{"formula": "tetragonal Ru₂RhCoAl₄", "sg": "P4/mmm, No. 123", "xc": "SevenNet-0 (machine-learned potential)", "Hill shear modulus [GPa]": 56.60, "Young's modulus E in the Hill approximation [GPa]": 152.8, "single-crystal elastic constant C11 [GPa]": 234.2, "single-crystal elastic constant C12 [GPa]": 135.8, "single-crystal elastic constant C13 [GPa]": 139.8, "single-crystal elastic constant C33 [GPa]": 224.8}